Simulation summary

## AgGe2SbTe4 (space group Fmm2)
HSE results
calculated E_g^dir: 0.39 eV
calculated energy gap including spin-orbit interaction: 0.10 eV
calculated minimum direct band gap with spin-orbit coupling: 0.28 eV

## KBe2MoF8 (space group R-3)
HSE results
calculated E_g^dir: 5.35 eV

## SrZnCo(PO4)2 (space group P-1, triclinic)
HSE results
calculated E_g^dir: 4.72 eV

## Na5CoO2Te (space group P4/mmm, tetragonal)
HSE results
calculated E_g^dir: 2.57 eV
calculated energy gap including spin-orbit interaction: 2.53 eV

## C16H18OS (space group P-1)
HSE results
calculated E_g^dir: 4.93 eV
calculated energy gap including spin-orbit interaction: 4.91 eV

## CsNa(NO3)2 (space group C2/c, monoclinic)
HSE results
calculated E_g^dir: 5.38 eV
calculated energy gap including spin-orbit interaction: 5.38 eV

## LiBaHf2F11 (space group I4/m, tetragonal)
r²SCAN results
calculated E_g^dir: 7.44 eV
calculated energy gap including spin-orbit interaction: 7.42 eV

## CaAg2NiF6 (space group Pmmn, orthorhombic)
HSE results
calculated E_g^dir: 3.59 eV

## Gd2ReO5 (space group I4/m)
HSE results
calculated E_g^dir: 2.08 eV
calculated energy gap including spin-orbit interaction: 1.91 eV

## C18H13Cl2N3OS (space group P-1, triclinic)
HSE results
calculated E_g^dir: 3.65 eV
calculated energy gap including spin-orbit interaction: 3.65 eV

## Co3O3(PO4) (space group R3m, rhombohedral)
HSE results
calculated E_g^dir: 2.92 eV

## CuFeBr2Cl2 (space group C2, monoclinic)
HSE results
calculated E_g^dir: 2.11 eV

## Cs2NaEuCl6 double perovskite
HSE results
calculated E_g^dir: 2.60 eV

## C12H22Co5O14 (space group P-1)
r2SCAN+rVV10 results
calculated E_g^dir: 1.59 eV

## CsTlCeCl6 (space group P-31c, trigonal)
r2SCAN+rVV10 results
calculated E_g^dir: 1.50 eV
calculated energy gap including spin-orbit interaction: 1.40 eV

## Sm(SO4)(OH) (space group P21/c, monoclinic)
r²SCAN results
remark: 4f levels left out
calculated E_g^dir: 6.56 eV